According to LAK on r2SCAN geometries, an H atom (of a hydroxyl; nearest O at 0.971 and 1.84 Å; its O has Zn at 1.94 Å (which has 5 O), In at 2.41 Å (5 O)) at interstitial H (charge -1; as a hydroxyl; nearest metals Zn at 2.3 Å, Ga at 2.3 Å, In at 2.5 Å, Ga at 2.8 Å and In at 2.8 Å) in a-InGaZnO4 cooled at a rate of 3 × 10¹² K/s (remark: such values missed their lab check, which had only other elements; a learned potential made the glass; it may ionize in a larger cell; metals trap two of the electrons, and in HSE06 such forms are almost never as stable as charge +1) has a quadrupole coupling C_Q of ²H of 0.276 MHz and a field-gradient asymmetry η of 0.03.